Calculated properties

[DFT-r2SCAN] MgCuGa2 (space group Cmcm): ratio of absorption cross-section to particle volume for a small sphere suspended in water at wavelengths of 400 to 700 nm = 7.8 μm²/μm³, ratio of absorption cross-section to particle volume for a small sphere suspended in water at wavelengths of 700 to 1350 nm = 4.0 μm²/μm³
[DFT-r2SCAN] Bi2Pd7Se2 (space group #12): ratio of absorption cross-section to particle volume for a small sphere suspended in water at wavelengths of 400 to 700 nm = 16 μm²/μm³, ratio of absorption cross-section to particle volume for a small sphere suspended in water at wavelengths of 700 to 1350 nm = 5.5 μm²/μm³
[DFT-r2SCAN] Au2Mg2SrGe2 (space group #166): ratio of absorption cross-section to particle volume for a small sphere suspended in water at wavelengths of 400 to 700 nm = 17 μm²/μm³, ratio of absorption cross-section to particle volume for a small sphere suspended in water at wavelengths of 700 to 1350 nm = 8.4 μm²/μm³
[r2SCAN+rVV10] InSb3 (space group Cmcm): ratio of absorption cross-section to particle volume for a small sphere suspended in water at wavelengths of 400 to 700 nm = 8.3 μm²/μm³, ratio of absorption cross-section to particle volume for a small sphere suspended in water at wavelengths of 700 to 1350 nm = 2.3 μm²/μm³
[DFT-r2SCAN] Zn3Rh4Nb (space group #123): ratio of absorption cross-section to particle volume for a small sphere suspended in water at wavelengths of 400 to 700 nm = 8.9 μm²/μm³, ratio of absorption cross-section to particle volume for a small sphere suspended in water at wavelengths of 700 to 1350 nm = 4.1 μm²/μm³
[DFT-r2SCAN] Ag2SrAs2 (space group #129): ratio of absorption cross-section to particle volume for a small sphere suspended in water at wavelengths of 400 to 700 nm = 18 μm²/μm³, ratio of absorption cross-section to particle volume for a small sphere suspended in water at wavelengths of 700 to 1350 nm = 9.5 μm²/μm³
[DFT-r2SCAN] AlPdRhMg (space group #216): ratio of absorption cross-section to particle volume for a small sphere suspended in water at wavelengths of 400 to 700 nm = 24 μm²/μm³, ratio of absorption cross-section to particle volume for a small sphere suspended in water at wavelengths of 700 to 1350 nm = 6.9 μm²/μm³
[r2SCAN+rVV10] La4Sb2N (space group #139): ratio of absorption cross-section to particle volume for a small sphere suspended in water at wavelengths of 400 to 700 nm = 14 μm²/μm³, ratio of absorption cross-section to particle volume for a small sphere suspended in water at wavelengths of 700 to 1350 nm = 13 μm²/μm³
[DFT-r2SCAN] TaVW4 (space group P4/mmm): ratio of absorption cross-section to particle volume for a small sphere suspended in water at wavelengths of 400 to 700 nm = 11 μm²/μm³, ratio of absorption cross-section to particle volume for a small sphere suspended in water at wavelengths of 700 to 1350 nm = 4.3 μm²/μm³
[r2SCAN+rVV10] Ta2Ba3S7 (space group #139): ratio of absorption cross-section to particle volume for a small sphere suspended in water at wavelengths of 400 to 700 nm = 5.7 μm²/μm³, ratio of absorption cross-section to particle volume for a small sphere suspended in water at wavelengths of 700 to 1350 nm = 19 μm²/μm³
[DFT-r2SCAN] BaNi2As4 (space group Fddd): ratio of absorption cross-section to particle volume for a small sphere suspended in water at wavelengths of 400 to 700 nm = 18 μm²/μm³, ratio of absorption cross-section to particle volume for a small sphere suspended in water at wavelengths of 700 to 1350 nm = 6.7 μm²/μm³
[DFT-r2SCAN] Zn3Mn (space group #194): ratio of absorption cross-section to particle volume for a small sphere suspended in water at wavelengths of 400 to 700 nm = 18 μm²/μm³, ratio of absorption cross-section to particle volume for a small sphere suspended in water at wavelengths of 700 to 1350 nm = 4.9 μm²/μm³
[DFT-r2SCAN] Ga4Pd8La (space group #139): ratio of absorption cross-section to particle volume for a small sphere suspended in water at wavelengths of 400 to 700 nm = 18 μm²/μm³, ratio of absorption cross-section to particle volume for a small sphere suspended in water at wavelengths of 700 to 1350 nm = 5.6 μm²/μm³
[DFT-r2SCAN] NiBaSi (space group #198): ratio of absorption cross-section to particle volume for a small sphere suspended in water at wavelengths of 400 to 700 nm = 20 μm²/μm³, ratio of absorption cross-section to particle volume for a small sphere suspended in water at wavelengths of 700 to 1350 nm = 5.2 μm²/μm³
[DFT-r2SCAN] CuMgSi (space group #12): ratio of absorption cross-section to particle volume for a small sphere suspended in water at wavelengths of 400 to 700 nm = 11 μm²/μm³, ratio of absorption cross-section to particle volume for a small sphere suspended in water at wavelengths of 700 to 1350 nm = 5.9 μm²/μm³
[DFT-r2SCAN] Au5Cu2Pd2 (space group #2): ratio of absorption cross-section to particle volume for a small sphere suspended in water at wavelengths of 400 to 700 nm = 23 μm²/μm³, ratio of absorption cross-section to particle volume for a small sphere suspended in water at wavelengths of 700 to 1350 nm = 4.9 μm²/μm³